Simulation summary

Zr6In2ON in I4/mmm; r²SCAN; volume: 18 Å^3/atom